Computed values

crystal; case; functional; remark; result
non-crystalline In–Ga–Zn oxide with [In]:[Ga]:[Zn] = 4:1:1; "O atom (neighbours Ga at 1.86 Å (which has 4 O), Zn at 2.12 Å (4 O), In at 2.16 Å (5 O), Zn at 2.18 Å (4 O); 2.54 Å from the defect) at an O vacancy (charge +2; the missing O was bonded to 1 In, 1 Ga and 2 Zn; nearest metals In at 2.3 Å, Zn at 2.4 Å, Zn at 2.5 Å, Ga at 3.1 Å and Zn at 3.2 Å)"; LAK with a full core hole on r2SCAN geometries; "such values missed their lab check; a learned potential made the glass; includes a lasting rearrangement of the glass"; "O K-edge NEXAFS onset shift referenced to the same atom without the defect -0.27 eV; O K-edge XAS spectral centroid relative to that of the same atom in the absence of the defect 0.04 eV"
AlH(CH3)2 adsorbed on Al/Ir-terminated IrAl(110); -; rev-vdW-DF2; "this method missed its lab check; a bond is so stretched that an adsorbate may be little more than its pieces"; "E_ads (negative if bound) -2.85 eV; energy of formation from Al(s), CH4(g) and H2(g) -1.06 eV"
amorphous Al2O3 surface with OH at an areal density of 7.2 nm⁻²; "Cl atom (bonded to Sn; Cl-Sn 2.34 Å; one of 2 alike) of intact adsorbed SnCl4, coverage = 0.90/nm2"; r2SCAN ΔSCF on r2SCAN+rVV10 geometries; "its lab check passed, but had no case like this; one small patch, and a learned potential made the glass; the surface is metastable, as it has a lower form"; Cl 2p3/2 XPS peak position on a binding-energy scale zeroed at the adsorbate-free surface's vacuum level and calibrated with one measured line 203.43 eV
GaN; pair made of Ge substituting for Ga and a F interstitial (Ge_Ga–F_i), most stable geometry for each charge state; r2SCAN meta-GGA; "the pair may not be bound; not checked against measurements"; "relaxation volume of the defect with charge +2, electron chemical potential at the VBM 12.3 Å3; charge-state +2 relaxation volume, Fermi level pinned to the conduction band edge 23.7 Å3; gradient of formation energy against tensile biaxial strain, (001) plane, charge +2, p-type limit (EF at VBM) -159 meV/%; dE_f/dε for uniaxial stress ∥ [100] (ε > 0 in tension, q = +2, EF = E_VBM, min. over orientations) -66 meV/%; max ∂E_form/∂ε for [100] uniaxial stress, tension positive, maximum taken over orientations, charge state q = +2, εF = VBM -38 meV/%"
W(110) (clean) vs. a-Ta2O5 (4.7 OH nm⁻²); initial uptake of tetrakis(dimethylamido)hafnium with no inhibitor, precursor pressure of 10 Pa; transition-state theory on optB88-vdW//r2SCAN+rVV10 (no better than guessing on published processes); "r2SCAN+rVV10 missed its lab check on sticking probabilities; first steps on ideal surfaces, not a film's selectivity; one patch of a glass that a learned potential made; the slab has a lower form; this approach missed its lab check on selectivity; uptake on Ta2O5 may be too high; uptake on W(110) may be too high"; "log10 of the ratio of the uptake rate on W(110) to that on Ta2O5 at 150 °C 0.0; log10 of the ratio of the uptake rate on W(110) to that on Ta2O5 at 250 °C 0.0; log10 of the ratio of the uptake rate on W(110) to that on Ta2O5 at 350 °C 0.0"
interstitial H near the interface of SiO2 on Si(001) under 1.5% biaxial compression; site in a-SiO2 at 5.7 Å from interface no. 1, bound to 1 O in the +1 state and to 1 Si in the -1 state; HSE06 hybrid DFT; "one site in one model; this method missed its lab check"; spacing of the (q/q−1) and (q+1/q) charge transition levels, U_eff = ε(q/q−1) − ε(q+1/q), at q = 0 -1.33 eV
the gas-phase ion-pair formation e⁻ + RuCpH(CO) → RuH(CO)⁺ + Cp⁻ + e⁻; -; PBE0-D3(BJ)//ωB97X-D3(BJ); not checked against measurements; thermodynamic threshold energy at 0 K 9.94 eV
bare (110) surface of rutile TiO2; reaction Ti* + 2 BF3(g) → [2 B in Ti's place, with 2 F adsorbed]* + TiF4(g) at a top Ti atom (originally bonded to 5 O), 1.15 nm² surface cell; rev-vdW-DF2//r2SCAN+rVV10; "not checked against measurements; sensitive to the slab's thickness; the new atom lies far from the old one's site"; energy of reaction for the conversion -1.29 eV